Simulation summary

BN (F-43m), S–H complex (S_{N}–H_{i}), charge +1, spin 1/2, about Cs symmetry, nucleus: B with 4 N at 1.53 to 1.59 Å, 2.21 Å from the atom with the most spin, mean of 2 alike / HSE06 hybrid DFT (remark: this charge is never the stable one; in a test radical the isotropic part was over 25% off the all-electron value) / isotropic hyperfine parameter a for ¹¹B 13.8 MHz / A_dip(¹¹B) (A∥ = A_iso + 2A_dip) 1.01 MHz